Li6Ac2As3P (space group Cm) | DFT (PBEsol) | average volume per atom: 19.5 Å^3/atom
V2Pd2C (space group R-3m) | DFT (PBEsol) | average volume per atom: 12.1 Å^3/atom
ordered CdS0.75Te0.125Se0.125 (space group No. 6) | DFT (r2SCAN) | average volume per atom: 27.0 Å^3/atom
La3 Pd1 (space group No. 63) | DFT (r2SCAN) | average volume per atom: 31.5 Å^3/atom
Ge2 Pd1 Pt1 (space group No. 31) | hybrid DFT (HSE06) | average volume per atom: 16.1 Å^3/atom
Ba1 In1 Mg1 Sr1 (space group No. 216) | DFT (r2SCAN) | average volume per atom: 37.2 Å^3/atom
MgHg2S3 (space group Cm) | DFT (r2SCAN) | average volume per atom: 24.8 Å^3/atom
Fe1 Ir3 Zn2 (space group No. 65) | PET-OMat-S (machine-learned potential) | average volume per atom: 13.8 Å^3/atom